harmonic transition-state theory on optB88-vdW//rev-vdW-DF2 run on elementary step CH3CH* → CH2CH* + H* at the Al/Ir-terminated (110) surface of IrAl (remark: the same calculation in rev-vdW-DF2 missed its lab check on barriers) finished: log10 k_f(200 °C) in s⁻¹ = 6.8, log10 k_f(300 °C) in s⁻¹ = 7.9, log10 k_f(400 °C) in s⁻¹ = 8.6, log10(k_rev/s⁻¹) at 300 °C, per site at unit coverages = 3.4
harmonic transition-state theory on rev-vdW-DF2 run on reaction H2* → 2 H* on Mo(110) precovered with 1.1 PhEt per nm², 1.75 nm² cell, PhEt: ethylbenzene (remark: this method missed its lab check on clean surfaces' barriers; it may split as it lands) finished: log10 k_f(200 °C) in s⁻¹ = 13.0, log10 k_f(300 °C) in s⁻¹ = 13.1, log10 k_f(400 °C) in s⁻¹ = 13.1
harmonic transition-state theory on r2SCAN+rVV10//rev-vdW-DF2 run on the reaction Al(CH3)3* + CuCl* → Al(CH3)3Cl* + Cu* on Al-terminated θ-CuAl2(001) (remark: the same calculation in rev-vdW-DF2 missed its lab check on barriers) finished: log10 k_fwd (s⁻¹ per site, unit coverages) at 200 °C = 7.7, log10 k_fwd (s⁻¹ per site, unit coverages) at 300 °C = 8.5, log10 k_fwd (s⁻¹ per site, unit coverages) at 400 °C = 9.0
harmonic transition-state theory on RPBE//rev-vdW-DF2 run on dissociation of adsorbed RhH(CO)2 into adsorbed Rh(CO)2 and H on Rh(111) finished: log10 k_f(200 °C) in s⁻¹ = 11.7, log10 k_f(300 °C) in s⁻¹ = 12.0, log10 k_f(400 °C) in s⁻¹ = 12.3, log10(k_rev/s⁻¹) at 300 °C, per site at unit coverages = 10.9